rev-vdW-DF2 predicts that diffusion of subsurface N toward the Si/Ti-terminated Ti₅Si₃(0001) surface (N_sub → N_ads between lowest-energy sites, starting depth ≤ 2.15 Å, weakest-bound of 2 adatoms per cell (4.2 nm⁻²), the rest coadsorbed) (remark: not checked against measurements; a whole plane shifted sideways, so it may depend on the slab's size; a lower route may have been missed) has an overall barrier (without zero-point energy) of 3.03 eV. HSE06-D3(BJ)//r²SCAN+rVV10 predicts that the reaction O-Y(C5H5)2* + H2O → O-Y(C5H5)(OH)* + CpH (co-reactant's ligand exchange; following O-H* + YCp3 → O-Y(C5H5)2* + CpH; the grafted Y is bonded to one O and one OH of the surface) on α-cristobalite SiO₂(101) slab with 4.9 single Si–OH groups per square nanometer of surface (1.63 nm² surface cell) (remark: r2SCAN+rVV10 missed its lab check on barriers; the path ends above the lowest product, and the step's own rise may be far lower) has an overall barrier (largest rise from any state to a later one, desorption included) of 1.79 eV.